Simulation summary

At the DFT-HSE06 level, the Bi(Se) defect (next to 2 Pb and 4 Sn) in PbSnSe2 (space group P-1) (site fraction 1/12) (remark: doubtful: it includes the strain energy of another functional's geometry) shows a substitution energy E_sub of 1.56 eV.
At the DFT (LDA) level, the Ga(Co) defect (12-fold site) in Co2Al5 (space group P63/mmc) (site fraction 1/8) (remark: doubtful: it includes the strain energy of another functional's geometry) shows a substitution energy E_sub of 2.62 eV.
According to DFT-HSE06, the Si(Sb) defect in Y8Sb3Te4S (space group R-3m) (site fraction 1/6) has a substitution energy E_sub of 0.36 eV.
According to DFT-PBEsol, the Al(Li) defect in LiNi2P2 (space group I4/mmm) (site fraction 1/5) has a substitution energy E_sub of 1.41 eV.
At the DFT-PBEsol level, the Nb(W) defect (next to 11 Pd and 1 W) in W3Pd13 (space group Amm2) (site fraction 1/6) shows a substitution energy E_sub of -1.28 eV.
According to PET-OMat-S (machine-learned potential), the Se(Te) defect in Pd7GaAs2Te2 (space group I4/mmm) (site fraction 1/4) has a substitution energy E_sub of 0.28 eV.
At the DFT-r2SCAN level, Eu substituting for Y (site 2 of 4) in Ba3Y4O9 (space group R3) (1 in 8) shows a substitution energy E_sub of 2.11 eV.
At the DFT-PBEsol level, the Ga(In) defect in indium monosulfide (space group Pnnm) (site fraction 1/16) (remark: doubtful: it relaxed to a cell whose proportions differ from the given one's by over 8%) shows a substitution energy E_sub of -0.02 eV.
At the DFT-HSE06 level, Pb substituting for B (4-fold site) in MgB4 (space group Pnma) (1 in 32) (remark: doubtful: it includes the strain energy of another functional's geometry) shows a substitution energy E_sub of 6.53 eV.
At the DFT-r2SCAN level, Ru substituting for Sn in alpha-Sn (space group Fd-3m) (1 in 32) shows a substitution energy E_sub of 1.91 eV.
According to DFT-r2SCAN, Zn substituting for Al in HfGaAl2 (space group I4/mmm) (1 in 18) has a substitution energy E_sub of 0.57 eV.
At the r2SCAN+D3(BJ)-ATM level, the Li(Sc) defect in B1 scandium nitride (site fraction 1/16) shows a substitution energy E_sub of 6.29 eV.
According to PET-OMat-S (machine-learned potential), the In(Sc) defect (5-fold site) in Sc5Te3 (space group P-31m) (site fraction 1/30) has a substitution energy E_sub of 0.96 eV.
According to DFT-r2SCAN, the W(V) defect in Cd2InVAs4 (space group I-4) (site fraction 1/4) (remark: doubtful: it includes the strain energy of another functional's geometry) has a substitution energy E_sub of 1.15 eV.
At the DFT-PBEsol level, the Si(Al) defect (site 3 of 3) in In2Al5Sb7 (space group I-4m2) (site fraction 1/10) shows a substitution energy E_sub of 1.38 eV.
At the DFT-PBEsol level, the Bi(Sn) defect in SnSi3Ge4 (space group Fmm2) (site fraction 1/4) shows a substitution energy E_sub of 0.94 eV.
At the DFT-r2SCAN level, the P(O) defect (site 1 of 5) in Ba2TiSnO6 (space group Pmm2) (site fraction 1/24) shows a substitution energy E_sub of 7.56 eV.
At the DFT (LDA) level, Zn substituting for Ag (6-fold site) in BaAg2Bi2 (space group P-1) (1 in 12) (remark: doubtful: it includes the strain energy of another functional's geometry) shows a substitution energy E_sub of -0.11 eV.
At the OFR2 level, the Mo(Zr) defect in 1T-zirconium ditelluride (space group P-3m1) (site fraction 1/9) (remark: doubtful: it includes the strain energy of another functional's geometry) shows a substitution energy E_sub of 3.34 eV.
At the DFT-PBEsol level, the Re(Cd) defect in cadmium diarsenide (space group I4122) (site fraction 1/8) shows a substitution energy E_sub of 3.38 eV.
According to DFT-PBEsol, Pb substituting for Sn in Sr4SnO6 (space group R-3c) (1 in 4) has a substitution energy E_sub of 2.64 eV.
At the DFT-HSE06 level, the Bi(Te) defect (next to 2 Ba and 2 La) in BaLa2Te4 (space group Cmcm) (site fraction 1/16) shows a substitution energy E_sub of 2.55 eV.
At the DFT-HSE06 level, the Cd(Al) defect (12-fold site) in CoAg2Al2 (space group I4mm) (site fraction 1/10) (remark: doubtful) shows a substitution energy E_sub of -0.02 eV.
According to DFT-PBEsol, the Al(In) defect in Hf2Pd3In (space group P-3m1) (site fraction 1/6) has a substitution energy E_sub of -0.58 eV.
At the SevenNet-0+D3(BJ) (machine-learned potential) level, the Si(P) defect in copper thiophosphate (space group I-42m) (site fraction 1/4) shows a substitution energy E_sub of -1.35 eV.
According to DFT (LDA), the Cu(Al) defect in Co2AlSi2 (space group P-3m1) (site fraction 1/6) (remark: doubtful: it includes the strain energy of another functional's geometry) has a substitution energy E_sub of 1.36 eV.
According to DFT-r2SCAN, substitutional rubidium on the potassium site in Cl<sub>2</sub>FrK (space group No. 166) (site fraction 1/7) has a substitution energy E_sub of -0.01 eV.
At the DFT-HSE06 level, the Na(Mg) defect (site 2 of 2) in magnesium orthovanadate (space group Cmce) (site fraction 1/6) shows a substitution energy E_sub of 5.04 eV.
At the DFT-HSE06 level, the W(Ru) defect in ruthenium dioxide (space group Pa-3) (site fraction 1/8) shows a substitution energy E_sub of -3.21 eV.
At the PET-OMat-S (machine-learned potential) level, As substituting for S (site 2 of 3) in Rb2Ag4S3 (space group C2/m) (1 in 12) shows a substitution energy E_sub of 1.42 eV.
At the MACE-MPA-0 (machine-learned potential) level, the Pb(In) defect (site 6 of 7) in In7GaAs6Sb2 (space group Pm) (site fraction 1/14) shows a substitution energy E_sub of 0.80 eV.
At the PET-OMat-S (machine-learned potential) level, the Be(Ge) defect in β-molybdenum digermanide (space group I4/mmm) (site fraction 1/18) shows a substitution energy E_sub of 0.49 eV.